Te(tBu)2 adsorbed on hydroxylated α-Al2O3(0001), with 15.3 bridging OH per nm², molecularly adsorbed at 0.73 per nm²
functional: r2SCAN+rVV10
shortest nonbonded Te···H distance between adsorbate Te and surface H: 2.83 Å